DFT results

rocksalt TiN [#225] (ε_biax = +1.5% in the (001) plane) was studied in LDA, where its density of states within about 0.2 eV of the Fermi level equals 0.401 states/eV per atom, its mean Fermi velocity equals 7.326 10⁵ m/s, its energy relative to the unstrained cell equals 9.654 meV/atom and its mean in-plane stress, positive in tension equals 10.64 GPa.